Computed values

r2SCAN+rVV10 run on bare a-Al₂O₃ surface, Cl atom (bonded to Al of the surface) of reacted ZrCl4 (split into Cl3Zr (on Al and O) and Cl (on Al)), θ = 0.90 nm⁻² (remark: one small patch, and a learned potential made the glass; other products may be lower) finished: bond length between adsorbate Cl and surface Al = 2.22 Å, z coordinate relative to the highest non-hydrogen atom of the slab without adsorbate = 0.4 Å